Relaxed structures from a DFT study of N on S's site at the S core of the 30° Shockley partial in ZnS (F-43m)

They can include metastable forms and reference structures, such as a clean host or a free molecule. Learned potentials proposed many of the starting structures, and made any amorphous part.

The defect in the dipole's cell (NS287Zn288, charge +3), relaxed in r2SCAN:
576
Lattice="20.4859 -18.6917 0.9476 19.2474 18.6917 -1.1336 0 0 15.2456" pbc="T T T"
Zn 12.673 9.68 -0.462
Zn 25.894 9.751 -0.53
S 12.695 12.033 -0.462
S 25.897 12.076 -0.494
S 21.541 5.826 -0.364
Zn 17.112 6.576 -0.366
Zn 23.722 6.629 -0.425
S 17.096 8.913 -0.399
S 23.708 8.955 -0.444
Zn 19.296 9.702 -0.396
S 19.313 12.039 -0.378
Zn 14.912 12.798 -0.391
Zn 21.508 12.833 -0.407
Zn 21.596 3.498 -0.278
S 21.558 15.17 -0.341
Zn 17.181 15.937 -0.306
S 17.386 -0.408 -0.056
S 24.017 -0.401 -0.078
Zn 19.563 0.378 -0.088
Zn 26.148 0.441 -0.109
S 22.007 -3.502 0.094
Zn 17.563 -2.725 0.121
Zn 24.201 -2.737 0.114
S 15.364 -3.462 0.166
S 28.755 -3.444 0.219
Zn 15.443 -5.787 0.254
Zn 28.741 -5.828 0.306
Zn 11.061 -2.884 0.298
S 13.263 -6.617 0.428
Zn 8.847 -5.868 0.537
Zn 30.995 -2.774 0.54
S 8.86 -3.532 0.596
S 35.448 -3.546 0.624
Zn 8.993 0.426 0.631
Zn 4.501 -2.722 0.743
S 31.184 -0.396 0.81
S 37.79 -0.412 0.75
Zn 35.616 0.387 0.799
S 4.628 -0.385 0.879
Zn 2.438 0.411 0.924
S 35.754 2.717 0.981
S 9.341 2.674 1.114
Zn 4.823 3.531 1.076
Zn 31.469 3.604 1.113
S 31.446 5.903 1.182
Zn 7.108 6.626 1.219
Zn 29.254 0.629 1.315
S 29.253 2.876 1.346
Zn 11.613 3.363 1.4
S 11.568 5.725 1.403
Zn 27.017 6.687 1.353
S 27.014 9 1.366
Zn 24.804 12.856 1.423
S 24.848 5.86 1.477
Zn 13.773 6.546 1.489
Zn 20.423 6.6 1.54
S 13.775 8.894 1.452
S 20.407 8.933 1.509
Zn 15.984 9.679 1.502
Zn 22.598 9.729 1.466
S 16.007 12.023 1.516
S 22.613 12.063 1.49
Zn 18.212 12.811 1.531
S 16.091 2.689 1.608
S 22.726 2.717 1.634
Zn 18.293 3.475 1.635
Zn 24.88 3.541 1.554
S 18.228 5.808 1.551
S 18.264 15.151 1.594
Zn 20.465 15.954 1.572
S 20.719 -0.403 1.822
S 27.321 -0.382 1.826
Zn 16.278 0.362 1.833
Zn 22.888 0.394 1.809
S 14.045 -0.41 1.892
S 23.098 -15.949 2.016
S 18.694 -3.513 2.016
S 25.357 -3.485 2.039
Zn 20.881 -2.731 1.988
Zn 18.714 -15.172 2.053
S 18.766 -12.84 2.128
S 25.379 -12.829 2.103
Zn 20.971 -12.052 2.093
S 20.989 -9.717 2.121
Zn 23.193 -8.94 2.118
S 16.556 -6.606 2.148
S 23.187 -6.599 2.092
Zn 18.757 -5.842 2.097
Zn 25.392 -5.838 2.125
Zn 27.567 -2.751 2.086
Zn 14.303 -2.728 2.087
Zn 14.413 -12.044 2.215
S 27.624 -9.723 2.178
Zn 16.592 -8.934 2.168
S 29.855 -6.613 2.229
S 14.397 -9.729 2.261
Zn 29.842 -8.977 2.276
Zn 12.135 -5.803 2.314
S 12.067 -3.43 2.329
Zn 9.971 -8.933 2.391
S 9.951 -6.606 2.439
Zn 32.079 -5.882 2.387
S 32.118 -3.521 2.448
Zn 34.358 -2.769 2.533
Zn 7.812 -2.737 2.535
S 5.611 -3.498 2.626
S 8.059 -0.395 2.638
S 34.496 -0.42 2.696
Zn 5.805 0.404 2.748
Zn 32.362 0.43 2.737
Zn 38.884 0.395 2.668
S 1.332 -0.398 2.806
Zn 34.702 3.528 2.9
S 5.964 2.731 2.966
S 32.487 2.742 3.002
Zn 8.19 3.492 3.013
S 8.227 5.824 3.121
Zn 30.345 6.676 3.101
S 28.138 5.93 3.248
S 10.462 8.909 3.247
Zn 28.114 3.638 3.265
Zn 10.456 6.553 3.284
Zn 12.674 9.683 3.349
Zn 25.891 9.745 3.28
S 12.695 12.034 3.35
S 25.886 12.069 3.321
S 12.727 2.621 3.42
S 14.895 5.783 3.414
S 21.545 5.829 3.447
Zn 17.106 6.574 3.447
Zn 23.726 6.629 3.386
S 17.093 8.911 3.412
S 23.706 8.953 3.366
Zn 19.295 9.702 3.415
S 19.313 12.04 3.432
Zn 14.912 12.8 3.421
Zn 21.509 12.834 3.402
S 26.001 2.748 3.466
Zn 14.963 3.453 3.49
Zn 21.611 3.503 3.532
S 21.559 15.172 3.464
Zn 17.182 15.937 3.508
S 19.431 2.708 3.552
S 17.439 -0.41 3.731
S 24.013 -0.4 3.736
Zn 19.619 0.384 3.713
Zn 26.146 0.44 3.704
Zn 21.997 -15.163 3.924
S 22.005 -3.5 3.909
Zn 17.59 -2.738 3.911
Zn 24.201 -2.737 3.927
Zn 13.187 0.404 3.904
S 19.791 -15.963 3.954
S 22.066 -12.83 3.996
Zn 17.683 -12.049 4.041
Zn 24.273 -12.044 4.006
S 24.306 -9.706 4.028
Zn 19.885 -8.944 4.029
S 19.862 -6.61 4.009
S 26.527 -6.587 4.042
Zn 22.062 -5.838 3.992
S 15.4 -3.528 3.984
S 28.754 -3.445 4.03
S 15.478 -12.84 4.115
S 17.68 -9.718 4.074
Zn 26.516 -8.94 4.077
Zn 15.463 -5.86 4.065
Zn 28.742 -5.829 4.118
Zn 13.287 -8.963 4.163
S 13.264 -6.639 4.17
S 11.076 -9.703 4.282
Zn 11.024 -2.892 4.349
Zn 8.835 -5.886 4.362
S 8.826 -3.553 4.446
S 35.448 -3.546 4.437
Zn 30.994 -2.774 4.351
Zn 4.502 -2.716 4.539
S 4.638 -0.377 4.624
S 31.183 -0.396 4.62
S 37.791 -0.413 4.569
Zn 35.616 0.385 4.615
Zn 2.443 0.411 4.699
Zn 8.88 0.442 4.661
S 35.755 2.715 4.794
Zn 4.832 3.529 4.869
Zn 31.47 3.607 4.924
S 9.295 2.713 4.953
S 31.444 5.907 4.994
Zn 7.114 6.617 5.024
S 10.986 -0.561 5.082
Zn 29.254 0.63 5.126
S 29.254 2.877 5.158
S 11.559 5.752 5.221
Zn 27.013 6.677 5.166
S 27.003 8.988 5.178
Zn 24.787 12.839 5.237
Zn 11.566 3.406 5.271
S 24.844 5.856 5.29
Zn 13.773 6.553 5.307
S 13.776 8.899 5.263
S 20.405 8.934 5.321
Zn 15.986 9.683 5.315
Zn 22.597 9.723 5.278
S 16.01 12.026 5.327
S 22.599 12.054 5.303
Zn 18.217 12.815 5.342
S 16.121 2.701 5.42
S 22.725 2.716 5.449
Zn 18.32 3.494 5.446
Zn 24.879 3.538 5.368
S 18.235 5.82 5.362
Zn 20.43 6.604 5.351
S 18.273 15.156 5.406
Zn 20.478 15.961 5.383
S 20.712 -0.399 5.65
S 27.321 -0.382 5.637
Zn 22.886 0.392 5.628
S 14.293 -0.452 5.741
Zn 16.445 0.397 5.656
S 23.104 -15.95 5.819
S 18.682 -3.505 5.834
Zn 20.876 -2.729 5.804
Zn 18.713 -15.171 5.868
S 18.765 -12.839 5.941
S 25.383 -12.831 5.905
Zn 20.97 -12.052 5.907
S 20.989 -9.717 5.933
Zn 23.193 -8.939 5.932
S 23.187 -6.599 5.904
Zn 18.752 -5.838 5.913
Zn 25.391 -5.836 5.936
S 25.357 -3.484 5.851
Zn 14.361 -2.79 5.916
Zn 27.568 -2.75 5.898
Zn 14.407 -12.027 6.029
S 27.626 -9.729 5.988
Zn 16.586 -8.94 5.989
S 16.55 -6.61 5.983
S 29.855 -6.617 6.041
S 14.38 -9.706 6.077
Zn 29.844 -8.982 6.089
Zn 12.18 -6 6.118
S 12.218 -3.689 6.125
Zn 9.959 -8.963 6.204
S 9.95 -6.642 6.25
Zn 32.078 -5.883 6.199
S 32.116 -3.522 6.259
Zn 34.356 -2.77 6.345
S 5.556 -3.521 6.44
Zn 7.732 -2.75 6.356
S 7.748 -0.405 6.486
S 34.492 -0.421 6.508
Zn 32.359 0.43 6.548
Zn 38.907 0.391 6.478
S 1.366 -0.391 6.615
Zn 5.605 0.449 6.58
Zn 34.7 3.528 6.709
S 32.486 2.742 6.813
S 5.927 2.756 6.789
Zn 8.165 3.511 6.85
S 8.219 5.835 6.946
Zn 30.347 6.676 6.917
Zn 28.115 3.639 7.077
S 28.139 5.93 7.061
Zn 10.454 6.551 7.117
S 10.461 8.907 7.064
Zn 25.894 9.751 7.095
S 25.893 12.076 7.13
S 11.062 -0.573 7.199
S 12.779 2.657 7.214
S 14.907 5.801 7.224
Zn 23.726 6.631 7.2
S 17.097 8.919 7.225
S 23.708 8.956 7.179
Zn 12.673 9.681 7.163
Zn 19.298 9.705 7.229
S 12.695 12.033 7.161
S 19.313 12.042 7.246
Zn 14.913 12.799 7.233
Zn 21.508 12.834 7.218
S 26.003 2.748 7.278
Zn 14.992 3.475 7.309
Zn 21.609 3.504 7.349
S 21.545 5.831 7.261
Zn 17.115 6.584 7.263
S 21.557 15.171 7.283
Zn 17.182 15.937 7.317
S 19.429 2.71 7.37
Zn 26.147 0.441 7.516
S 17.44 -0.403 7.606
S 24.014 -0.399 7.551
Zn 13.202 0.398 7.606
Zn 19.621 0.387 7.561
Zn 22.004 -15.166 7.733
S 22.005 -3.499 7.721
Zn 17.594 -2.731 7.747
Zn 24.201 -2.736 7.739
S 19.797 -15.965 7.764
S 22.069 -12.833 7.806
Zn 24.278 -12.052 7.815
S 24.307 -9.711 7.838
Zn 19.885 -8.943 7.841
S 19.862 -6.609 7.82
Zn 22.062 -5.837 7.804
S 28.754 -3.444 7.841
S 15.478 -12.84 7.92
Zn 17.682 -12.048 7.855
S 17.681 -9.718 7.89
Zn 26.517 -8.942 7.885
S 26.527 -6.588 7.852
Zn 15.459 -5.848 7.905
Zn 28.741 -5.828 7.927
S 15.402 -3.516 7.854
Zn 11.055 -2.897 7.947
Zn 13.287 -8.955 8.01
S 11.078 -9.702 8.099
S 13.262 -6.63 8.055
Zn 8.842 -5.873 8.165
S 8.852 -3.533 8.219
S 35.448 -3.546 8.247
Zn 30.994 -2.774 8.163
Zn 8.933 0.446 8.274
Zn 4.5 -2.721 8.368
S 31.184 -0.396 8.433
S 37.791 -0.412 8.373
Zn 35.617 0.387 8.422
S 4.627 -0.384 8.505
Zn 2.437 0.411 8.548
S 35.754 2.717 8.605
S 9.345 2.678 8.742
Zn 4.821 3.531 8.701
Zn 31.47 3.604 8.737
S 31.446 5.903 8.807
Zn 7.106 6.627 8.845
Zn 29.254 0.629 8.94
S 29.254 2.876 8.971
S 11.568 5.722 9.039
Zn 27.017 6.688 8.977
S 27.014 9 8.989
Zn 24.803 12.856 9.049
Zn 11.625 3.36 9.103
S 24.849 5.86 9.102
Zn 13.773 6.545 9.123
S 13.774 8.892 9.076
S 20.406 8.933 9.133
Zn 15.983 9.678 9.129
Zn 22.598 9.729 9.091
S 16.007 12.022 9.14
S 22.612 12.063 9.114
S 16.094 2.688 9.24
Zn 24.881 3.542 9.18
S 18.228 5.809 9.174
Zn 20.423 6.6 9.165
Zn 18.212 12.811 9.155
S 18.264 15.151 9.218
Zn 20.465 15.954 9.196
S 22.728 2.718 9.262
Zn 18.294 3.476 9.265
S 27.322 -0.382 9.45
Zn 22.891 0.395 9.446
S 20.722 -0.4 9.478
Zn 16.283 0.362 9.491
S 23.097 -15.949 9.638
Zn 20.884 -2.729 9.621
S 14.056 -0.402 9.62
Zn 18.714 -15.171 9.676
S 25.378 -12.828 9.725
Zn 20.971 -12.052 9.716
S 20.989 -9.717 9.744
Zn 23.193 -8.94 9.741
S 23.187 -6.599 9.714
Zn 18.757 -5.838 9.729
Zn 25.392 -5.837 9.747
S 18.697 -3.509 9.652
S 25.357 -3.485 9.663
Zn 27.567 -2.75 9.709
S 18.766 -12.84 9.751
Zn 14.413 -12.043 9.841
S 27.624 -9.722 9.8
Zn 16.593 -8.931 9.807
S 16.557 -6.603 9.811
Zn 14.301 -2.721 9.751
S 14.398 -9.728 9.89
Zn 29.842 -8.975 9.9
S 29.855 -6.612 9.851
Zn 12.135 -5.801 9.943
Zn 9.971 -8.933 10.015
Zn 32.079 -5.881 10.01
S 12.065 -3.429 9.959
S 9.951 -6.606 10.062
S 32.118 -3.52 10.07
Zn 34.358 -2.769 10.156
Zn 7.811 -2.739 10.166
S 5.61 -3.499 10.251
S 8.052 -0.397 10.275
S 34.496 -0.42 10.318
Zn 38.884 0.394 10.291
S 1.332 -0.398 10.431
Zn 5.8 0.404 10.379
Zn 32.363 0.43 10.36
Zn 34.702 3.528 10.523
S 5.962 2.731 10.59
S 32.488 2.743 10.626
Zn 8.189 3.493 10.645
S 8.225 5.826 10.745
Zn 30.346 6.682 10.726
Zn 28.115 3.642 10.889
S 28.139 5.933 10.872
Zn 10.455 6.556 10.915
S 10.461 8.911 10.87
Zn 25.892 9.746 10.905
S 25.891 12.07 10.945
S 14.891 5.769 11.036
Zn 23.723 6.628 11.01
S 17.092 8.903 11.036
S 23.707 8.953 10.99
Zn 12.673 9.682 10.973
Zn 19.292 9.697 11.04
S 12.694 12.034 10.973
Zn 14.912 12.799 11.045
Zn 21.508 12.832 11.026
S 12.748 2.527 11.067
S 26.003 2.749 11.09
Zn 14.937 3.429 11.137
S 21.542 5.826 11.071
Zn 17.099 6.562 11.075
S 19.312 12.036 11.056
S 21.559 15.17 11.087
Zn 17.181 15.936 11.131
S 19.422 2.705 11.178
Zn 21.6 3.499 11.159
Zn 26.149 0.442 11.329
S 17.39 -0.4 11.402
S 24.017 -0.4 11.366
Zn 19.569 0.379 11.361
Zn 21.996 -15.163 11.547
S 22.008 -3.501 11.537
Zn 17.565 -2.72 11.536
S 19.791 -15.964 11.576
S 22.067 -12.831 11.618
Zn 24.272 -12.044 11.629
S 19.866 -6.609 11.635
Zn 22.064 -5.838 11.616
Zn 24.202 -2.737 11.552
S 15.48 -12.839 11.739
Zn 17.684 -12.049 11.667
S 17.684 -9.72 11.705
S 24.306 -9.707 11.65
Zn 19.887 -8.942 11.654
Zn 26.517 -8.939 11.699
S 26.528 -6.587 11.664
Zn 15.447 -5.796 11.717
Zn 28.742 -5.827 11.74
S 15.373 -3.47 11.659
S 28.755 -3.444 11.652
Zn 13.289 -8.947 11.79
S 13.265 -6.625 11.798
Zn 13.372 0.307 11.824
S 11.079 -9.697 11.906
Zn 8.841 -5.882 11.989
Zn 11.033 -2.876 12.003
Zn 30.995 -2.774 11.973
S 8.834 -3.551 12.069
S 35.448 -3.546 12.06
Zn 4.503 -2.717 12.165
S 31.184 -0.396 12.243
S 37.791 -0.413 12.192
Zn 35.617 0.384 12.238
S 4.637 -0.379 12.253
Zn 2.443 0.411 12.324
Zn 8.908 0.442 12.292
S 35.756 2.714 12.417
Zn 4.831 3.529 12.493
Zn 31.471 3.61 12.547
S 9.305 2.716 12.571
S 31.446 5.91 12.617
Zn 7.114 6.617 12.648
S 11.004 -0.552 12.728
Zn 29.257 0.633 12.75
S 29.256 2.879 12.781
S 11.561 5.743 12.838
Zn 27.014 6.684 12.789
S 27.011 8.996 12.801
Zn 11.601 3.387 12.881
S 24.846 5.857 12.913
Zn 13.772 6.548 12.926
S 13.776 8.896 12.885
S 20.401 8.924 12.943
Zn 15.985 9.679 12.937
Zn 22.592 9.719 12.901
S 16.01 12.024 12.95
S 22.6 12.051 12.925
Zn 24.788 12.837 12.86
S 16.088 2.645 13.039
Zn 24.876 3.539 12.991
S 18.223 5.793 12.984
Zn 20.415 6.59 12.974
Zn 18.216 12.813 12.965
S 18.273 15.154 13.029
Zn 20.477 15.96 13.006
S 22.722 2.715 13.072
Zn 18.271 3.452 13.067
S 20.704 -0.401 13.274
S 27.326 -0.381 13.261
Zn 16.1 0.253 13.284
Zn 22.875 0.391 13.251
S 23.103 -15.95 13.442
Zn 20.865 -2.731 13.427
N 14.274 -0.424 13.368
Zn 18.714 -15.173 13.491
S 25.382 -12.831 13.528
Zn 20.972 -12.053 13.53
S 23.191 -6.6 13.526
Zn 18.749 -5.827 13.536
S 18.675 -3.5 13.457
S 25.361 -3.485 13.474
Zn 27.57 -2.749 13.521
Zn 14.344 -2.371 13.511
S 18.768 -12.842 13.563
S 20.992 -9.719 13.556
S 27.625 -9.729 13.61
Zn 16.584 -8.926 13.611
Zn 23.195 -8.941 13.555
S 16.549 -6.598 13.606
Zn 25.394 -5.837 13.559
Zn 14.408 -12.021 13.652
S 14.381 -9.701 13.7
Zn 29.842 -8.979 13.711
S 29.854 -6.615 13.663
Zn 12.197 -5.933 13.741
S 12.281 -3.63 13.749
Zn 9.967 -8.944 13.827
Zn 32.078 -5.883 13.821
S 9.969 -6.623 13.873
S 32.116 -3.521 13.882
Zn 7.738 -2.75 13.978
Zn 34.356 -2.77 13.968
S 5.56 -3.523 14.063
S 7.758 -0.407 14.108
S 34.492 -0.422 14.13
Zn 38.906 0.39 14.102
S 1.365 -0.392 14.239
Zn 5.617 0.448 14.204
Zn 32.36 0.431 14.171
Zn 34.701 3.528 14.331
S 32.486 2.742 14.435
S 5.929 2.756 14.41
Zn 8.169 3.507 14.462
Zn 30.347 6.682 14.539
S 8.22 5.834 14.567
Zn 28.115 3.641 14.699
S 28.14 5.932 14.683
Zn 10.456 6.552 14.727
S 10.461 8.909 14.684
S 11.094 -0.561 14.84
S 12.787 2.608 14.809
S 14.906 5.796 14.844
Zn 13.382 0.29 14.929
S 26.003 2.749 14.9
Zn 14.973 3.465 14.901
S 19.417 2.704 14.988
S 19.797 -15.966 15.387
Zn 22.004 -15.167 15.356
S 22.07 -12.834 15.43
Zn 24.278 -12.053 15.439
S 19.866 -6.61 15.437
Zn 22.064 -5.838 15.424
S 15.479 -12.84 15.541
Zn 17.684 -12.05 15.475
S 17.684 -9.721 15.505
S 24.308 -9.712 15.462
Zn 19.887 -8.943 15.461
Zn 26.517 -8.942 15.508
S 26.528 -6.589 15.476
Zn 13.288 -8.94 15.629
S 11.08 -9.697 15.721
